Crystal; Space group; Method; Remark; Energy of mixing from LiZnP and LiZnAs in the F-43m structure [meV/atom]
tetragonal ordered LiZnAs0.5P0.5; #115; HSE; doubtful: it includes the strain energy of another functional's geometry; 4.605
Li4Zn4As3P; P-43m; HSE; doubtful: it includes the strain energy of another functional's geometry; 3.422